low-cristobalite SiO2(101) carrying 4.9 single (Q³) SiOH groups per 100 Å², reaction O-Ta(NMe2)4* + H2O2 → O-Ta(NMe2)3(OOH)* + HNMe2 (co-reactant's ligand exchange; following O-H* + Ta(NMe2)5 → O-Ta(NMe2)4* + HNMe2; the grafted Ta is bonded to one O of the surface), A_cell = 1.63 nm² by RPBE//r²SCAN+rVV10 (remark: r2SCAN+rVV10 missed its lab check on barriers; a lower path may exist) => activation barrier (from the adsorbed state) 0.51 eV, transition-state energy (relative to the separated reactants) 0.30 eV, reverse barrier (from the adsorbed products) 1.33 eV, overall barrier (largest rise from any state to a later one, desorption included) 0.51 eV